formula & space group & method & mean Bader basin volume V$_{Bader}$ of Ti [Å^3] & mean Bader basin volume V$_{Bader}$ of Ru [Å^3] & mean Bader basin volume V$_{Bader}$ of O [Å^3] \\
\hline
TiRu$_3$O$_8$ & Immm, orthorhombic & r2SCAN & 6.9 & 10.5 & 11.0 \\